Calculated properties

Within HSE06 hybrid DFT, a (10-10) film of CoPd (about 9 Å thick ({211} on the underlying cubic axes), with Cu for the outermost Pd) is found to have an E<sub>vac</sub> − E<sub>F</sub> of 4.42 eV.